Simulation summary

DFT (r2SCAN) gives P substituting for Co at the coincidence interface of Si-terminated CoSi2(111) with N-terminated WC-type TaN(0001) (substituting for Co 1.5 Å from the interface plane, one solute atom per 0.86 nm², matched at 7:12 surface cells, rotated by 10.9°, TaN strained by -2.2% and -2.2%) (remark: not checked against measurements; an idealized interface, with no sites tried inside the TaN; a lower structure may exist; the clean interface may be only metastable) a segregation energy from a substitutional site in bulk CoSi2 (negative if bound) of 0.06 eV.
DFT (r2SCAN) predicts that Mg substituting for Si at the Σ11 (113)[1-10] symmetric tilt grain boundary in fluorite CoSi2 (substituting for Si 2.4 Å from the boundary plane, one solute atom per 0.94 nm²) (remark: not checked against measurements) has a segregation energy from a substitutional site in bulk CoSi2 (negative if bound) of -0.93 eV.
DFT (r2SCAN) gives Si substituting for Co at the coincidence interface of Si-terminated CoSi2(111) with Ti(0001) (one antisite atom per 0.86 nm², matched at 7:12 surface cells, rotated by 10.9°, Ti strained by -2.2% and -2.2%) (remark: not checked against measurements; an idealized interface, with no sites tried inside the Ti; the partner has distorted; the host has moments that may be an artifact; the interface was relaxed in a higher electronic state) a segregation energy from a substitutional site in bulk CoSi2 (negative if bound) (most stable site) of -0.16 eV.
RPBE predicts that Si substituting for Co at the coincidence interface of Si-terminated CoSi2(111) with N-terminated wurtzite AlN(000-1) (one antisite atom per 1.10 nm², 9:13 coincidence of surface cells, 13.9° rotation, AlN strained by 0.7% and 0.7%) (remark: not checked against measurements; an idealized interface, with no sites tried inside the AlN) has a segregation energy from a substitutional site in bulk CoSi2 (negative if bound) (most stable site) of -0.75 eV.
DFT (r2SCAN) gives S substituting for Co at the coincidence interface of Si-terminated CoSi2(111) with Ru(0001) (substituting for Co 1.4 Å from the interface plane, one solute atom per 0.86 nm², matched at 7:13 surface cells, rotated by 5.2°, Ru strained by 2% and 2%) (remark: not checked against measurements; an idealized interface, with no sites tried inside the Ru) a segregation energy from a substitutional site in bulk CoSi2 (negative if bound) of 0.47 eV.
RPBE predicts that W substituting for Si at the coincidence interface of Si-terminated CoSi2(111) with β-Si3N4(0001) (one solute atom per 0.49 nm², matched at 4:1 surface cells, rotated by 0°, Si3N4 strained by -1.2% and -1.2%) (remark: not checked against measurements; an idealized interface, with no sites tried inside the Si3N4) has a segregation energy from a substitutional site in bulk CoSi2 (negative if bound) (most stable site) of -0.08 eV.
DFT (r2SCAN) predicts that Cl substituting for Co at the coincidence interface of Si-terminated CoSi2(111) with bcc Ta(110) (Co site, d = 0.3 Å from interface, 1.22 nm²/solute atom, surface cells 5:8, twist θ = 24.7°, ε(Ta) = 0.5% and -1.5%) (remark: not checked against measurements; an idealized interface, with no sites tried inside the Ta; the solute relaxes over 1 Å off that site) has a segregation energy from a substitutional site in bulk CoSi2 (negative if bound) of 0.21 eV.
RPBE+D4 predicts that Al substituting for Co at the coincidence interface of Si-terminated CoSi2(111) with two sheets of graphene (1 solute atom/1.10 nm², supercell matching 3:7 surface cells, rotation θ = 10.9°, ε(graphene) = 0.1%, 0.1%) (remark: not checked against measurements; an idealized interface, with no sites tried inside the graphene) has a segregation energy from a substitutional site in bulk CoSi2 (negative if bound) (most stable site) of -1.81 eV.
DFT (r2SCAN) gives Cl substituting for Co at the coincidence interface of Si-terminated CoSi2(111) with Si-terminated 3C-SiC(111) (solute replacing the most open Co atom, one per 1.10 nm², 9:13 surface-cell coincidence, 13.9° rotation, strain on SiC 1.5% and 1.5%) (remark: not checked against measurements; an idealized interface, with no sites tried inside the SiC; a lower, rearranged form isn't counted; the solute relaxes over 1 Å off that site) a segregation energy from a substitutional site in bulk CoSi2 (negative if bound) of -0.31 eV.